When PdNiGeSi in Pm, no. 6 (uniaxially strained by -3% along [100], zero transverse strain) is calculated with GGA-PBEsol, the density of states within about 0.4 eV of the Fermi level is 0.279 states/eV per atom, the energy relative to the unstrained cell is 10.45 meV/atom and the uniaxial stress, positive in tension is -8.177 GPa.
When Y3Pd4 in R-3, no. 148 (+1.5% [0001] uniaxial strain) is calculated with GGA-PBEsol, the density of states within about 0.4 eV of the Fermi level is 0.526 states/eV per atom, the energy relative to the unstrained cell is 1.392 meV/atom and the uniaxial stress, positive in tension is 1.523 GPa.
We ran GGA-PBEsol on CsCl-type ScCd (remark: doubtful) and found that its density of states within about 0.4 eV of the Fermi level is 0.953 states/eV per atom.
When CoNiCuAl3 in Cmcm, no. 63 is calculated with r2SCAN meta-GGA, the density of states within about 0.4 eV of the Fermi level is 0.468 states/eV per atom.
We ran GGA-PBE on TiCo6Ge6 in P6/mmm and found that its density of states within about 0.4 eV of the Fermi level is 0.745 states/eV per atom.
We ran PBE+rVV10L on RbNbF3 in Pm-3m (remark: doubtful: a missing or small moment may come from starting with too little spin, or none) and found that its density of states within about 0.4 eV of the Fermi level is 0.992 states/eV per atom.
When Sn2S3Se in P-3m1 (on the lattice of Mo2S3Se) is calculated with GGA-PBE, the density of states within about 0.4 eV of the Fermi level is 0.404 states/eV per atom.
When Ti5ZrN6 in P-3m1 is calculated with GGA-PBEsol, the density of states within about 0.4 eV of the Fermi level is 0.410 states/eV per atom.
When CoCu5Sn6 in R-3, no. 148 (under biaxial strain of -3% in the (0001) plane) is calculated with AM05, the density of states within about 0.4 eV of the Fermi level is 0.407 states/eV per atom.
When NbC in P6_3mc, no. 186 is calculated with GGA-PBEsol, the density of states within about 0.4 eV of the Fermi level is 0.499 states/eV per atom.
We ran LAK on NbW2CN2 in P3m1, no. 156 (at 4 GPa) and found that its density of states within about 0.4 eV of the Fermi level is 0.497 states/eV per atom.
When HfWTaC3 in P-3m1, no. 164 (at 15 GPa) is calculated with GGA-PBEsol, the density of states within about 0.4 eV of the Fermi level is 0.313 states/eV per atom.